DFT results

When a tantalum adatom on aluminum (111) is calculated with transition-state theory on RPBE (remark: the same calculation in r2SCAN+rVV10 missed its lab check on barriers; the prefactor is assumed, and may be tenfold off; only a scale, as the barrier is under 3 kT), the rate per path of hopping in the easiest direction (400 °C) is 8.3e+11 s⁻¹.